[ωB97M-V/C-PCM//B3LYP-D4 with no outer waters and a literature proton hydration energy] aqueous equilibrium [MnF3(H2O)3]⁻ ⇌ [MnF3(OH)]²⁻ + 2 H2O + H⁺ (remark: the same calculation in ωB97M-V/SMD missed its lab check): pKa at 25 °C = 12.4
[PBE0-D3(BJ)] the gas-phase reaction Cu(acac)(OH2) → Cu(acac) + H2O, acac: acetylacetonato: Cu-O distance to the leaving ligand in the reactant = 1.967 Å, total Wiberg-Mayer bond order to the leaving ligand = 0.24, relaxed force constant of the bond that breaks = 95 N/m, Bader charge on the leaving ligand in the reactant = 0.08 e, electronic dissociation energy to unrelaxed fragments = 100 kJ/mol
[r2SCAN on PBEsol geometries] CuAl2 intermetallic in I4/mcm, No. 140, random substitution of copper by aluminum, 6.2 defects per 100 lattice sites, i.e. 19% of the Cu sublattice: rough share of the projected density of states at the Fermi level (on Cu) = 47 %, rough share of the projected density of states at the Fermi level (on Al) = 53 %
[r2SCAN + T-matrix and Boltzmann transport] 4H-SiC, Ba substitutional on Si, 4H polytype, quasicubic silicon site, -2 charge state, defect density 1 × 10²⁰ cm⁻³, without phonon-electron scattering, orientational average (remark: this method missed its lab check on dopants that give free carriers; the defect's scattering is probably a little low): lattice thermal conductivity at 200 K = 173 W/(m K), lattice thermal conductivity at 400 K = 101 W/(m K), lattice thermal conductivity at 600 K = 76.0 W/(m K)
[RPBE//rev-vdW-DF2] the reaction SiHOH* → OH* + SiH* on W(110): activation barrier from the adsorbed reactant = 0.82 eV
[PBEsol on rescaled r2SCAN geometries] TiSi in Pnma, B trapped at a vacancy of Si (remark: not checked against measurements): log10 of the vacancies per host atom needed to trap half of the B (100 °C) = -50.2, log10 of the vacancies per host atom needed to trap half of the B (400 °C) = -28.1, log10 of the vacancies per host atom needed to trap half of the B (800 °C) = -17.9
[DFT (r2SCAN)] amorphous InGaZnO_x (In/Ga/Zn molar ratio 1/1/2), O atom (bonded to 2 In, 1 Ga and 1 Zn; 2.97 Å from the defect) at an O vacancy (charge 0; the missing O was bonded to 1 In, 1 Ga and 2 Zn; nearest metals In at 1.5 Å, Zn at 2.2 Å, Zn at 2.3 Å, Ga at 2.7 Å and Zn at 3.5 Å) (remark: such values missed their lab check; a learned potential made the glass): quadrupole coupling C_Q of ¹⁷O = -4.07 MHz, field-gradient asymmetry η = 0.47
[harmonic transition-state theory on rev-vdW-DF2] SiC* → C* + Si* on Ru(10-15) (remark: this method missed its lab check on barriers): log10 of the forward rate constant in s⁻¹ (200 °C) = 11.3, log10 of the forward rate constant in s⁻¹ (300 °C) = 11.6, log10 of the forward rate constant in s⁻¹ (400 °C) = 11.7, log10 of the backward rate constant in s⁻¹ (300 °C, per site at unit coverages) = 3.2
[r2SCAN ΔSCF on r2SCAN+rVV10 geometries] (101) surface of α-cristobalite SiO2 with a single-silanol density of 4.9 nm⁻², C atom (in C9H17HfN2; bonded to 3 H and N; one of 4 alike) of the adsorbed product of the step O-H* + HfCp(NMe2)3 → O-Hf(C5H5)(NMe2)2* + HNMe2, adsorbed at a surface density of 0.61 × 10¹⁴ per cm² (remark: its lab check passed, but had no case like this; the product may have lower forms): core-level C 1s binding energy (from the vacuum level of the adsorbate-free surface, calibrated to one measured line) = 291.12 eV
[RPBE-D3//r2SCAN+rVV10] MoF6 adsorbed on a free monolayer of MoS2, coverage 0.72 per nm², intact (remark: not checked against measurements; the gap nearly closes, so it's sensitive to the cell and method): adsorption energy (negative if bound) = -0.35 eV
[PBE0-D3(BJ)//ωB97X-D3(BJ)] gas-phase dissociative electron attachment e⁻ + SeMe(SH) → SeMe + SH⁻ (remark: not checked against measurements): thermochemical threshold energy at 0 K = 0.24 eV
[LC-ωPBE-D3(BJ)/SMD//B3LYP-D4] H3PO4-induced Si–O scission in the SiH(SiH3)2-OH cluster model of silicon under aqueous conditions, 1 M etchant, +3 explicit H2O, direct reaction, no adduct formed (remark: this method missed its lab check): Gibbs energy of the reactant complex relative to the separated reactants (25 °C) = 28.3 kJ/mol, Gibbs energy of the transition state relative to the separated reactants (Si-O forms, Si-O breaks and 3 H transfers, 25 °C) = 54.0 kJ/mol, Gibbs energy of the product complex relative to the separated reactants (25 °C) = 10.2 kJ/mol